Simulation summary

Co2CuAg4Al (space group P4mm); PBEsol; formation energy: 0.13 eV per atom
WMo3S6Se2 (space group Imm2), neutral H interstitial (H_{i}), supercell of 24 atoms; rVV10 (remark: doubtful); net spin magnetisation per cell: 0.082 μB; largest atomic spin magnetic moment: 0.018 μB
LuLi2Ag3 (space group P-3m1); PBEsol (remark: doubtful: the cell and its end members may not have kept one structure); energy of mixing ΔE_mix (reference states: LuAg5 and LuLi5, both in space group C2/m): -142.4 meV/atom
Ti8Ir2Ga (space group C2/m), (100) face, 11.3 Å slab; MACE-MPA-0 (machine-learned potential); γ_surf: 2.21 J/m^2
Y2Co3Al (space group R-3m); r2SCAN (remark: doubtful: it includes the strain energy of another functional's geometry); formation energy: -0.15 eV per atom
ScAg8Zn2 (space group C2/m), (110) face, 7.9 Å slab; PET-OMAD-S (machine-learned potential); γ_surf: 1.37 J/m^2
Sr3CoC3PN2 (space group Pm); PBEsol (remark: doubtful: the cell and its end members may not have kept one structure); energy of mixing ΔE_mix (reference states: Sr3CoC3N3 and Sr3CoC3P3, both in space group P63/m): 12.29 meV/atom
TiCu3O4 (space group P2/m), neutral O monovacancy (V_{O}) (3-fold site), 32-atom supercell, elemental reference states; r2SCAN+D3(BJ) (remark: doubtful: it includes the strain energy of another functional's geometry); formation energy E_f: 4.72 eV
wolframite-type NiMoO4 (space group P2/c), Bi substituting for Mo, 1 in 8; PBEsol (remark: not the ground state); net spin magnetisation per cell: 14.95 μB; largest atomic spin magnetic moment: 1.452 μB
La3Cu4P4O2 (space group I4/mmm), (101) face, 3.9 Å slab; MACE-MPA-0 (machine-learned potential); γ_surf: 0.88 J/m^2
TaCo4Al3 (space group I4/mmm), (100) face, 6.1 Å slab; HSE06; D(E) averaged from about 0.2 eV below to about 0.2 eV above E_F: 0.291 states/eV per atom; spin polarisation of the electronic states near the Fermi level: 18.93 %; largest atomic spin magnetic moment: 1.512 μB
MgMnRhPt (space group F-43m), (110) face, 4.3 Å slab; PBEsol; calculated band gap: 0.00 eV
L12 CrPt3 (space group Pm-3m), (111) surface, 4.5 Å film; HSE06 (remark: doubtful); work function Φ: 5.21 eV
Y3N2 (space group R-3m), (11-20) face, 5.2 Å slab; HSE03; calculated band gap: 0.00 eV
BaSr2Ag6 (space group P6/mmm), substitutional Li impurity at the Ag site (Li_{Ag}), 1-in-18 replacement; HSE06 (remark: doubtful: it includes the strain energy of another functional's geometry); energy of substitution: 0.22 eV
TiTaMo2 (space group P4mm), (110) face, 11.1 Å slab; EAM (force field); γ_surf: 1.92 J/m^2